Simulation summary

| crystal | space group | functional | result |
|---|---|---|---|
| monoclinic In4Al2P5Sb | Pm | PET-OMAD-S (machine-learned potential) | modulus of rigidity (Hill average) 29.54 GPa; VRH-averaged elastic modulus E 76.86 GPa |
| orthorhombic Ho8Nd4Co5Bi | Immm | PBE | lattice parameter a 9.525 Å; b lattice parameter 9.526 Å; c 10.02 Å |